Computed values

We ran r2SCAN ΔSCF on r2SCAN+rVV10 geometries on a surface Cu atom (bonded to 9 Cu, and to Cl of the adsorbate; level with the adsorbate-free surface's top heavy atom; one of 4 alike) beside intact adsorbed WCl5 on adsorbate-free Cu (111) facet (coverage 1.14 per nm²) (remark: its lab check passed, but had no case like this; may be in another magnetic state) and found that its binding energy of the Cu 2p3/2 photoemission line (zero at the Fermi level, calibrated using one measured line) is 931.91 eV, its Cu 2p3/2 CLS relative to the substrate component is -0.90 eV, its Cu 2p3/2 initial-state shift vs. the substrate line is -0.28 eV and its final-state component of the Cu 2p3/2 CLS (referenced to the substrate line) is -0.62 eV.